{"formula": "Ti2PtN", "sg": "Cmcm", "xc": "DFT-r2SCAN", "reflectance (450 nm) [%]": 53, "reflectance (550 nm) [%]": 56, "reflectance (633 nm) [%]": 54, "reflectance (650 nm) [%]": 55}